Q: What does r²SCAN give for La4Ir8P7 in P21/m?
A: The La-5d N(E_F) per eV per La atom is 0.45, the La-4f N(E_F) per eV per La atom is 0.072, the Ir-5d N(E_F) per eV per Ir atom is 0.32 and the P-3p N(E_F) per eV per P atom is 0.19.

Q: What does r²SCAN give for Ca2AuZn4Ge3 in P-4m2, No. 115?
A: The Ca-3d N(E_F) per eV per Ca atom is 0.24, the Au-5d N(E_F) per eV per Au atom is 0.064, the Zn-3d N(E_F) per eV per Zn atom is 0.011, the Ge-4s N(E_F) per eV per Ge atom is 0.019 and the Ge-4p N(E_F) per eV per Ge atom is 0.32.

Q: What does r²SCAN give for Au3Zn7 in C2/m, No. 12?
A: The Au-5d N(E_F) per eV per Au atom is 0.051 and the Zn-3d N(E_F) per eV per Zn atom is 0.006.

Task: estimate the r²SCAN result for Ca4Cu2Ga3 in C2/m, No. 12.
Answer: Ca-3d N(E_F) per eV per Ca atom 0.48, Cu-3d N(E_F) per eV per Cu atom 0.11, Ga-4s N(E_F) per eV per Ga atom 0.045 and Ga-4p N(E_F) per eV per Ga atom 0.50